We ran SCAN+rVV10 on Ta_{Ag} in Ti2Ag (I4/mmm) (1 in 9) (remark: doubtful: it includes the strain energy of another functional's geometry) and found that its substitution energy is 1.06 eV.